Relaxed structures from a DFT study of interstitial Au in Ga3AlAs4 (P-43m)

They can include metastable forms and reference structures, such as a clean host or a free molecule. Learned potentials proposed many of the starting structures, and made any amorphous part.

A periodic cell (Al6As24AuGa18, charge +3), relaxed in DD-RSH-CAM:
49
Lattice="-5.6712 -5.6712 5.6712 -5.6712 5.6712 5.6712 -5.6712 0 -11.3425" pbc="T T T"
As -7.086 1.392 -7.09
As -9.889 4.221 -7.117
Ga -8.445 -2.718 -5.877
Al -5.61 0.054 -5.7
Ga -8.514 2.792 -5.682
Al -11.375 0.031 -5.632
As -10.249 -4.015 -4.542
As -7.063 -1.331 -4.263
As -9.914 1.406 -4.26
As -12.755 4.243 -4.251
Au -8.082 -3.711 -3.422
Ga -11.338 2.796 -2.875
Ga -11.457 -2.737 -2.81
Ga -8.521 0.023 -2.809
Ga -2.769 0.001 -2.846
Ga -5.622 2.764 -2.828
As -12.757 1.39 -1.459
As -9.941 -1.399 -1.412
As -4.2 -1.32 -1.373
As -7.076 1.412 -1.417
As -9.972 4.164 -1.342
As -6.917 -4.116 -1.232
Al -11.345 0.026 0.007
Al -5.681 0.027 0.012
Ga -8.471 2.774 0.041
Ga -8.537 -2.767 0.066
As -9.875 -4.28 1.424
As -12.677 -1.505 1.372
As -7.086 -1.366 1.428
As -9.911 1.386 1.433
As -4.245 1.418 1.418
As -7.073 4.223 1.427
Ga -5.694 -2.822 2.808
Ga -2.809 0.02 2.791
Ga -5.654 2.809 2.837
Ga -8.488 0.01 2.865
Ga -11.164 2.89 2.863
Ga -13.996 -0.39 3.029
As -7.07 -4.225 4.243
As -9.888 -1.454 4.221
As -4.335 -1.326 4.208
As -7.078 1.427 4.256
Ga -8.502 2.833 5.65
Al -5.713 5.547 5.567
Ga -8.505 -2.85 5.664
Al -11.277 -0.141 5.689
As -9.961 1.461 7.046
As -7.155 -1.363 7.069
Ga -8.573 0.029 8.476

A periodic cell (Al6As24AuGa18, net moment 1 μB), relaxed in HSE06:
49
Lattice="-5.6712 -5.6712 5.6712 -5.6712 5.6712 5.6712 -5.6712 0 -11.3425" pbc="T T T"
Ga -8.618 0.129 -8.381
As -7.06 1.441 -7.056
Ga -8.513 -2.841 -5.672
Al -11.324 0.047 -5.681
Al -5.657 -0.003 -5.658
Ga -8.48 2.845 -5.656
Au -11.36 2.835 -5.622
As -9.925 -4.267 -4.261
As -7.048 -1.459 -4.265
As -12.719 -1.4 -4.292
As -4.262 1.417 -4.241
As -9.791 1.31 -4.137
Ga -11.341 -2.84 -2.859
Ga -2.841 0.013 -2.845
Ga -5.695 2.828 -2.844
Ga -11.317 2.864 -2.82
Ga -8.396 -0.136 -2.724
As -15.501 -1.313 -1.509
As -9.939 -1.464 -1.392
As -4.257 -1.392 -1.438
As -12.746 1.449 -1.434
As -7.062 1.404 -1.391
As -9.9 4.285 -1.418
Ga -8.505 -2.876 -0.004
Al -11.354 -0.002 -0.025
Al -5.661 -0.01 0.016
Ga -8.504 2.834 -0.01
As -7.069 -1.472 1.384
As -12.761 -1.391 1.422
As -9.931 1.397 1.372
As -4.272 1.448 1.411
As -7.104 4.275 1.402
As -1.54 -1.284 1.53
Ga -8.593 -0.128 2.726
Ga -5.668 -2.851 2.839
Ga -14.158 0.026 2.838
Ga -11.308 2.811 2.826
Ga -5.686 2.863 2.807
As -7.193 1.319 4.126
As -12.735 1.416 4.248
As -7.093 -4.26 4.253
As -9.949 -1.462 4.258
As -4.28 -1.425 4.277
Ga -8.52 2.866 5.643
Ga -8.489 -2.832 5.673
Al -11.336 -0.007 5.657
Al -5.684 5.661 5.671
As -9.925 1.445 7.049
Ga -8.419 0.096 8.398

A periodic cell (Al6As24AuGa18, net moment 1 μB), relaxed in DD-RSH-CAM:
49
Lattice="-5.6712 -5.6712 5.6712 -5.6712 5.6712 5.6712 -5.6712 0 -11.3425" pbc="T T T"
Ga -8.618 0.13 -8.38
As -7.057 1.438 -7.052
Ga -8.512 -2.841 -5.673
Al -11.325 0.037 -5.68
Al -5.659 -0.004 -5.659
Ga -8.478 2.846 -5.656
Au -11.357 2.835 -5.626
As -9.927 -4.268 -4.264
As -7.045 -1.456 -4.269
As -4.268 1.414 -4.246
As -9.796 1.305 -4.141
Ga -11.341 -2.84 -2.858
Ga -2.843 0.013 -2.844
Ga -5.695 2.829 -2.844
Ga -11.317 2.865 -2.819
Ga -8.396 -0.139 -2.722
As -15.502 -1.308 -1.508
As -9.944 -1.46 -1.388
As -4.261 -1.389 -1.434
As -12.742 1.446 -1.43
As -7.061 1.402 -1.388
As -9.903 4.286 -1.413
Ga -8.505 -2.875 -0.003
Al -11.353 -0.003 -0.025
Al -5.66 -0.007 0.015
Al -0.011 -0.003 -0.001
Ga -8.504 2.835 -0.008
As -7.064 -1.467 1.379
As -12.757 -1.388 1.42
As -9.933 1.393 1.37
As -4.275 1.446 1.409
As -7.103 4.281 1.399
As -1.536 -1.281 1.525
Ga -8.594 -0.132 2.726
Ga -5.668 -2.851 2.838
Ga -14.161 0.024 2.837
Ga -11.306 2.813 2.826
Ga -5.687 2.864 2.805
As -7.188 1.314 4.131
As -7.09 -4.263 4.254
As -9.954 -1.458 4.263
As -4.281 -1.426 4.278
As -12.731 1.416 4.252
Ga -8.522 2.866 5.642
Ga -8.489 -2.834 5.672
Al -11.338 -0.006 5.658
As -7.048 -1.402 7.05
As -9.93 1.442 7.045
Ga -8.418 0.1 8.396

A periodic cell (Al6As24AuGa18, atomic moments summing to 0.6 μB), relaxed in r2SCAN:
49
Lattice="-5.6712 -5.6712 5.6712 -5.6712 5.6712 5.6712 -5.6712 0 -11.3425" pbc="T T T"
As -7.099 1.395 -7.085
Ga -8.516 -2.801 -5.678
Al -5.673 -0.003 -5.669
Ga -8.496 2.809 -5.673
As -9.918 1.4 -4.272
As -4.211 1.366 -4.255
As -7.09 -1.408 -4.248
As -10.04 -4.113 -4.138
Ga -11.261 2.945 -2.95
Ga -5.67 -2.828 -2.839
Ga -8.521 -0.013 -2.831
Ga -2.794 -0.032 -2.836
Ga -11.443 -2.704 -2.714
Ga -5.567 2.685 -2.717
As -12.672 1.534 -1.536
As -7.075 -4.234 -1.411
As -9.934 -1.376 -1.359
As -4.244 -1.425 -1.43
As -7.107 1.364 -1.38
As -9.913 4.285 -1.429
Ga -8.512 -2.838 0.01
Al -16.963 0.026 -0.023
Al -11.395 0.015 0.022
Al -5.67 -0.042 -0.001
Ga -8.536 2.818 -0.019
Au -14.172 0.011 0.051
As -7.1 -1.423 1.421
As -1.405 -1.383 1.352
As -9.952 1.419 1.419
As -4.232 1.371 1.373
As -7.099 4.219 1.377
As -12.643 -1.556 1.54
Ga -5.748 2.708 2.73
Ga -5.685 -2.826 2.827
Ga -14.156 0.021 2.848
Ga -8.545 -0.024 2.824
Ga -2.823 -0.018 2.814
As -4.344 4.144 4.138
As -7.064 -4.256 4.242
As -4.26 -1.407 4.233
As -7.125 1.375 4.242
As -9.906 -1.446 4.288
Ga -8.473 -2.853 5.679
Al -11.347 -0.012 5.665
Al -5.674 -0.002 5.657
Ga -8.503 2.83 5.652
As -7.105 -1.383 7.088
As -9.95 1.44 7.069
Ga -8.534 0.026 8.477
